First-principles data

DFT (PBEsol) run on UAl3 in Pm-3m finished: bulk modulus = 94 GPa
DFT (r2SCAN) run on NiCuPTe₂ in Cmc2₁ finished: density of states within about 0.2 eV of the Fermi level = 0.442 states/eV per atom
HSEsol run on SrCuIn3 in I4mm finished: volume = 24.2 Å³/atom
DFT (PBEsol) run on Mn₄Co₃Pt in P4/mmm finished: volume = 12.0 Å³/atom